formula  space group  method  result
Rb3BiSc2Se6  C2/m  r2SCAN+rVV10  density of states effective mass for electrons 2.0 m_e; effective density of states for electrons at T = 300 K 7.3e+19 cm⁻³; spacing of the two lowest CBs 0.04 eV; mh* 1.2 m_e; valence-band density-of-states effective mass 4.7 m_e; NV (300 K) 2.5e+20 cm⁻³
NaFe2I2Br6  P-1  r2SCAN+U+rVV10  density of states effective mass for electrons 3.9 m_e; effective density of states for electrons at T = 300 K 2e+20 cm⁻³; E(next same-spin CB) − E(lowest CB) 0.94 eV; mh* 4.5 m_e; valence-band density-of-states effective mass 5.9 m_e; NV (300 K) 3.6e+20 cm⁻³
C8H20Cl4MoO2  P2_1/c  r2SCAN+rVV10  density of states effective mass for electrons 6.2 m_e; effective density of states for electrons at T = 300 K 3.9e+20 cm⁻³; E(next same-spin CB) − E(lowest CB) 0.00 eV; opposite-spin CB edge relative to the overall CB minimum 0.88 eV; valence-band density-of-states effective mass 15 m_e; NV (300 K) 1.4e+21 cm⁻³
Rb3InBi2  Ibam  r2SCAN+rVV10  density of states effective mass for electrons 0.095 m_e; effective density of states for electrons at T = 300 K 7.3e+17 cm⁻³; spacing of the two lowest CBs 0.91 eV; mh* 1.8 m_e; valence-band density-of-states effective mass 3.0 m_e; NV (300 K) 1.3e+20 cm⁻³